Computed values

r²SCAN+rVV10 gives orthorhombic barium lead sulfide BaPb₂S₃ [Immm] an energy above hull (E_hull) of 10 meV per atom, an atomization energy per atom of 4.20 eV atom⁻¹, a density of 6.33 g/cm³ and an E_form (SOC) of -1.170 eV atom⁻¹.

r²SCAN+rVV10 predicts that K2ZnSiTe4 [I-42m] has an in-plane (ab) electron effective mass of 0.35 mₑ and an electron effective mass me* along the c direction of 0.33 mₑ.